DFT results

tetragonal ordered In0.5Al0.5P [P-4m2], Si dopant on a P site, using elemental reference phases for the atomic chemical potentials; r2SCAN with HSE06 band edges (remark: not checked against measurements); energy of defect formation with the Fermi level at the gap centre: 1.97 eV; equilibrium charge state for a mid-gap Fermi level: -1 e